Simulation summary

At the hybrid DFT (HSE06) level, substitutional O on the N site (O_N) in rhombohedral Zr2HfN (R-3m) (1 in 7) shows a N(E) within ~0.4 eV of E_F of 0.679 states/eV per atom.
According to r2SCAN+D3(BJ), monoclinic TaHf3S2Te6 (P2/m) has an enthalpy of formation of -1.02 eV per atom.
At the DFT (r2SCAN) level, substitutional Si on the Ir site (Si_Ir) in D019 Ir3Mo (1 in 18) shows an energy of substitution of 0.55 eV.
At the WC level, substitutional Bi on the Ru site (Bi_Ru) in tetragonal Sn2Ru (I4/mcm) (25% Bi) shows a N(E) within ~0.4 eV of E_F of 0.484 states/eV per atom.